Crystal & Space group & Case & Functional & Remark & Result & measured \\
\hline
Sc3RuPt2 & P4/mmm & - & r2SCAN & - & computed band gap 0.0 eV & - \\
Ta2Nb5(0001) surface & R-3m & 13.3 Å thick layer & PBEsol & - & work function 3.9 eV & - \\
Mg2Au2Ag(101) surface & P4/mbm & 11.9 Å thick layer & PBEsol+D3(BJ) & - & work function 3.9 eV & - \\
Ga7P4As3 & Imm2 & Al_Ga (next to 3 As and 1 P), 1 of 14 replaced & WC & doubtful: it includes the strain energy of another functional's geometry & substitution energy -0.3 eV & - \\
ScTaNi4Ga2 & Amm2 & - & PBEsol & - & computed band gap 0.0 eV & - \\
ordered In0.5Ga0.5As0.5Sb0.5 & I212121 & Ge_As, Ge doping level: 12.5% & r2SCAN & - & computed gap between filled and empty levels 0.000 eV & - \\
ilmenite-type zinc metatitanate & - & - & DD-r²SCANH & - & computed widest gap near the Fermi level 5.244 eV; computed gap between filled and empty levels 5.244 eV & band gap = 3.1 eV \\
ordered Mg0.5Hg0.5Te(110) surface & I-42d & 6.8 Å thick layer & PBEsol & - & electron affinity 3.8 eV & - \\